First-principles data

| Crystal | Symmetry | System | expt. | Theory | Remark | Result |
|---|---|---|---|---|---|---|
| LaHfNO2 | I212121 | neutral vacant Hf site, supercell size: 30 atoms, reference: pure elements | - | r2SCAN+D3(BJ) | doubtful: it includes the strain energy of another functional's geometry | defect formation energy 13.13 eV |
| HgSe | Pmmn | (100) surface, 10.8 Å film | bulk HgSe (F-43m): band gap 0.0 eV (zero-gap material) | HSE06 | - | calculated direct gap E_g,dir 1.248 eV |
| AlGa7C6 | Pm | - | - | HSE06 | - | calculated electronic band gap 1.31 eV |
| Y2TaPt4Ge3 | C222 | Fe atom occupying a Pt lattice site (site 3 of 3), 1 in every 12 substituted | - | PBEsol | - | substitutional energy 1.00 eV |
| RuCoNi2Al4 | P4/mmm | - | - | r2SCAN | - | unit cell dimension a 5.715 Å; c-axis lattice parameter 2.965 Å |
| Fe7Ir(100) | I4/mmm | film 8.0 angstroms in thickness | - | r2SCAN+rVV10 | - | magnetic moment per atom 2.60 μB per atom |
| Ca2V3O8 | C2/m | - | - | PBEsol | doubtful | enthalpy of formation -2.71 eV atom⁻¹ |
| BaLuAuTe3 | Cmcm | - | - | PBEsol | - | v_t (polycrystal) 1.510 km s⁻¹; elastic Debye temperature θ_D 161.7 K |